{"compound": "La8AgAuAl2", "space_group": "I4/mmm", "system": "+3% shear strain between [100] and [001]", "method": "GGA-PBEsol", "DOS within ~0.4 eV of EF [states/eV per atom]": 1.012, "strain energy per atom [meV per atom]": 2.097, "shear stress [GPa]": 0.779}
{"compound": "Ge13C", "space_group": "I-4m2", "method": "GGA-PBEsol", "DOS within ~0.4 eV of EF [states/eV per atom]": 0.107, "GH [GPa]": 47.22, "Hill-averaged Young's modulus [GPa]": 116.9, "C11 [GPa]": 137.4, "C12 [GPa]": 36.75, "C13 [GPa]": 50.14}
{"compound": "Ag2Au2SbSn", "space_group": "P4mm", "method": "HISS", "DOS within ~0.4 eV of EF [states/eV per atom]": 0.246}
{"compound": "SrCo3Ga2", "space_group": "P6/mmm", "method": "r²SCAN", "DOS within ~0.4 eV of EF [states/eV per atom]": 0.560, "spin polarization around the Fermi energy [%]": -45.81, "largest on-site spin moment [μ_B]": 1.463}
{"compound": "Au4LaSc2Si4Y", "space_group": "C2/m", "method": "GGA-PBEsol", "DOS within ~0.4 eV of EF [states/eV per atom]": 0.508, "GH [GPa]": 50.85, "Hill-averaged Young's modulus [GPa]": 132.2, "VRH Poisson's ratio": 0.300, "longitudinal wave velocity of the polycrystalline aggregate [km s⁻¹]": 4.513, "polycrystalline shear wave velocity [km s⁻¹]": 2.413}
{"compound": "Co5Nb", "space_group": "Cmmm", "method": "r2SCAN+rVV10", "DOS within ~0.4 eV of EF [states/eV per atom]": 0.759, "spin polarization around the Fermi energy [%]": -49.66, "largest on-site spin moment [μ_B]": 1.752}
{"compound": "AlIn3Mn2", "space_group": "Fmmm", "method": "r²SCAN", "DOS within ~0.4 eV of EF [states/eV per atom]": 0.504, "spin polarization around the Fermi energy [%]": -17.07, "ω_max(Γ) of the simulation cell [1/cm]": 284.1, "largest on-site spin moment [μ_B]": 3.517}
{"compound": "Ge4Hf3Sb4Zr", "space_group": "I4mm", "method": "MS1", "DOS within ~0.4 eV of EF [states/eV per atom]": 0.336}
{"compound": "V3Mo3Al2C4", "space_group": "P3m1", "method": "LDA", "DOS within ~0.4 eV of EF [states/eV per atom]": 0.654}
{"compound": "CoMg2Zn3", "space_group": "R-3m", "method": "HISS", "DOS within ~0.4 eV of EF [states/eV per atom]": 0.375, "GH [GPa]": 52.00, "Hill-averaged Young's modulus [GPa]": 131.0, "C11 [GPa]": 152.1, "C12 [GPa]": 70.41, "C13 [GPa]": 45.04}
{"compound": "GaY", "space_group": "Cmcm", "method": "r²SCAN", "DOS within ~0.4 eV of EF [states/eV per atom]": 0.668}
{"compound": "Pt3Ta", "space_group": "Fmmm", "method": "PBEsol+SOC", "DOS within ~0.4 eV of EF [states/eV per atom]": 0.462}